When trigonal Co₅Ag₃ [P3m1] (spins ferromagnetic) is calculated with HLE17, the magnetization M is 1.06 μB/atom.
We ran r²SCAN+rVV10 on monoclinic C₁₈H₁₉F₂FeN₆O₃S₂ [Cc] and found that its Poisson's ratio νH in the Hill approximation is 0.338.
When rhombohedral BaIrRh₂In₄ [R3̄m] (+1.5% biaxial strain in the (11-20) plane) is calculated with PET-OMAD-S (machine-learned potential), the strain energy is 3.437 meV atom⁻¹ and the mean in-plane stress σ∥ (positive = tensile) is 1.671 GPa.
When monoclinic Ti₂RhNi₈ [C2/m] is calculated with MACE-MPA-0 (machine-learned potential), the volume is 12.0 Å³/atom.
When Ta8Ru3Mg [P4/mmm] is calculated with DFT-r2SCAN, the ΔEf is -0.12 eV per atom.
When Hf4AlC3 [P63/mmc] (+1% biaxial strain in the (11-20) plane) is calculated with DFT-PBEsol, the volume is 14.6 Å³/atom.
When Be4Mg2SeTe5 [Cm] (at 2 GPa) is calculated with DFT-r2SCAN, the maximum first-shell Te–neighbour separation r_max is 2.740 Å and the volumetric change is -3.489 %.
We ran DFT-r2SCAN on tetragonal AgCu₃Bi₃ [I4mm] and found that its volume is 21.1 Å³/atom.